Computed values

Calculations on P_Se (3-fold site) in ordered BiSbSe1.5Te1.5 (space group P-1) (1 of 9 replaced) with PET-OMAD-S (machine-learned potential) yield an energy of substitution of 1.03 eV.
With DFT-LDA, we obtain for Te_Bi in InGa2As2Bi (space group P3m1) (1 of 4 replaced) (remark: doubtful: it includes the strain energy of another functional's geometry) an energy of substitution of -0.52 eV.
Calculations on Cl_Se in rock-salt PbSe (space group Fm-3m) (1 of 16 replaced) with WC (remark: doubtful: it includes the strain energy of another functional's geometry) yield an energy of substitution of -0.29 eV.
Calculations on Te_P in ordered AlP0.25As0.5Sb0.25 (space group P-42m) (1 of 4 replaced) with PET-OMAD-S (machine-learned potential) yield an energy of substitution of 0.29 eV.
Calculations on S_N in Sr2NCl (space group R-3m) (1 of 7 replaced) with rev-vdW-DF2 (remark: doubtful: it includes the strain energy of another functional's geometry) yield an energy of substitution of -1.15 eV.
Calculations on Sn_Ga (site 2 of 2) in ordered Sc0.4In0.2Ga0.4N (space group R3m) (1 of 8 replaced) with r2SCAN meta-GGA yield an energy of substitution of 2.11 eV.
Calculations on Li_Sn in SnSb2Se2Te2 (space group R3m) (1 of 4 replaced) with r2SCAN meta-GGA (remark: doubtful: it includes the strain energy of another functional's geometry) yield an energy of substitution of -1.14 eV.
With PET-OMat-S+D3(BJ) (machine-learned potential), we obtain for Sr_Na (11-fold site) in hexagonal Na3Sb (1 of 18 replaced) an energy of substitution of -0.37 eV.
With DFT-LDA, we obtain for P_O (next to 1 Ir) in Ba2IrO4 (space group I4/mmm) (1 of 20 replaced) an energy of substitution of 5.15 eV.
Calculations on K_La in LaVGe3 (space group P63/mmc) (1 of 6 replaced) with PET-MAD-S 1.6 (machine-learned potential) yield an energy of substitution of 2.67 eV.
With PBE+D3(BJ), we obtain for Sb substituting for Mo (next to 3 Se and 3 Te) in Mo2Se3Te (space group P3m1) (1 in 8) an energy of substitution of 3.90 eV.
Calculations on Pb substituting for As in RuSbAs (space group Pmn21) (under -1% of biaxial strain in the (010) plane (on the ordered crystal's own axes), 1 in 8) with LAK (remark: doubtful: it includes the strain energy of another functional's geometry) yield an energy of substitution of 1.96 eV.
With SevenNet-l3i5 (machine-learned potential), we obtain for Al_Ge in ordered Sn1.5GeSi0.5N4 (space group Imm2) (1 of 4 replaced) an energy of substitution of -2.54 eV.
With DFT (PBEsol), we obtain for Ga substituting for Al in fluorite-type PtAl2 (space group Fm-3m) (1 in 16) an energy of substitution of 0.41 eV.
With r2SCAN meta-GGA, we obtain for Sb_Ge in ordered Sn0.25Si0.25Ge0.5 (space group I-42d) (1 of 16 replaced) (remark: doubtful) an energy of substitution of 0.85 eV.
With DFT (PBEsol), we obtain for P_C (next to 4 Nb and 2 Sc) in Sc2Nb2BC (space group Cm) (1 of 4 replaced) (remark: doubtful: it includes the strain energy of another functional's geometry) an energy of substitution of -0.70 eV.
With DFT (PBEsol), we obtain for Al_Mg in MgCu4Sn (space group F-43m) (1 of 4 replaced) an energy of substitution of 0.53 eV.
With DFT-LDA, we obtain for Zr substituting for Ta in TiTaCo6 (space group P4/mmm) (1 in 4) an energy of substitution of 0.46 eV.
With DFT (PBE), we obtain for F substituting for O (3-fold site) in Zr3TiO8 (space group Fmm2) (1 in 16) (remark: doubtful: it relaxed to a cell whose proportions differ from the given one's by over 8%) an energy of substitution of 0.35 eV.
With DFT (PBE), we obtain for In_Sn in alpha-PbO2-type SnO2 (space group Pbcn) (1 of 8 replaced) an energy of substitution of 2.19 eV.
With r2SCAN meta-GGA, we obtain for Mo_V in VNb2CN2 (space group P-6m2) (1 of 4 replaced) an energy of substitution of 0.64 eV.
Calculations on Sn_Nb (site 1 of 5) in TaNb5N6 (space group Cm) (1 of 15 replaced) with DFT (PBEsol) yield an energy of substitution of 5.17 eV.
Calculations on Ge_Si (14-fold site) in TiTaSi4 (space group F222) (1 of 24 replaced) with SevenNet-l3i5 (machine-learned potential) yield an energy of substitution of 0.29 eV.
With PET-MAD-S 1.6 (machine-learned potential), we obtain for Cl_S in Pb3S2Se (space group I4/mmm) (1 of 10 replaced) an energy of substitution of -0.43 eV.
Calculations on Ga_Sn in SnGe5 (space group P3m1) (1 of 4 replaced) with DFT-LDA yield an energy of substitution of -0.28 eV.
With DFT (PBEsol), we obtain for Zn_Ga in ordered In0.5Ga0.25Al0.25N (space group I-4) (1 of 4 replaced) (remark: doubtful: it includes the strain energy of another functional's geometry) an energy of substitution of 2.54 eV.
With PET-OMAD-S (machine-learned potential), we obtain for Ta_Zr in ZrAl3 (space group C2/m) (1 of 8 replaced) an energy of substitution of 1.09 eV.
Calculations on Ti_Hf in MoSi2-type Hf2Cu (space group I4/mmm) (1 of 18 replaced) with PET-OMat-S (machine-learned potential) yield an energy of substitution of 0.19 eV.
Calculations on Ta_Ti in Ti2AlC MAX phase (space group P63/mmc) (1 of 16 replaced) with DFT (PBE) (remark: doubtful: it includes the strain energy of another functional's geometry) yield an energy of substitution of 0.05 eV.
Calculations on Cd_Na in NaFeAs (space group P4/nmm) (1 of 8 replaced) with DFT (PBE) yield an energy of substitution of 0.86 eV.
Calculations on W_Ta in ZrTiTaN3 (space group P3m1) (1 of 4 replaced) with vdW-DF-C09 (remark: doubtful: it includes the strain energy of another functional's geometry) yield an energy of substitution of 1.91 eV.
With AM05, we obtain for Al_Ge in Li2PbGeS4 (space group I-42m) (1 of 4 replaced) an energy of substitution of -0.39 eV.